{"formula": "monoclinic YbCrF₅", "sg": "C2/c", "xc": "r2SCAN+U", "resistivity times mean free path along worst axis [×10⁻¹⁶ Ω m²]": 454}
{"formula": "Ta3RuN", "sg": "Cmcm", "xc": "r2SCAN meta-GGA", "resistivity times mean free path along worst axis [×10⁻¹⁶ Ω m²]": 20.1}